Simulation summary

- germanium-doped Hf0.5Zr0.5O2 in the polar Pca2_1 phase, Ge on 6.25% of cation sites, (001) thin film under +1% epitaxial strain, equal biaxial, one Hf15Zr15Ge2O64 SQS supercell, single-domain, Cartesian 1 along the longest lattice vector of the polar cell, 3 along +P with fluorite as the zero of polarization: DFT-LDA (remark: not checked against measurements) piezoelectric constant d33,f of a clamped film (along its normal) -5.39 pm/V
- wurtzite AlN doped with Hf (6.25% of cation sites), charge-compensated by cation vacancies (2.08% of cation sites), (0001) growth plane, -1% biaxial strain, one quasi-random Al44Hf3N48 simulation cell, free of domain walls: r²SCAN (remark: the same calculation in r2SCAN+rVV10 missed its lab check) piezoelectric constant d33,f of a clamped film (along its normal) 4.01 pm/V
- polar orthorhombic (Pca21) HfO2 with Ce on 6.25% of the cation sites, (001) film at +1% biaxial strain, one quasi-random Hf30Ce2O64 cell, single domain, axis 1 the long one and 3 along the polarization as counted from fluorite: DFT-LDA (remark: not checked against measurements) piezoelectric constant d33,f of a clamped film (along its normal) -4.89 pm/V
- Al-doped polar orthorhombic HfO2 (Pca2₁) with Al on 6.25% of cation sites and charge-compensating vacancies on 1.56% of O sites, (111) thin film under 0% epitaxial strain, equal biaxial, one Hf30Al2O63 SQS supercell, single-domain, Cartesian 1 along the longest lattice vector of the polar cell, 3 along +P with fluorite as the zero of polarization: r2SCAN+rVV10 (remark: not checked against measurements) piezoelectric constant d33,f of a clamped film (along its normal) -3.75 pm/V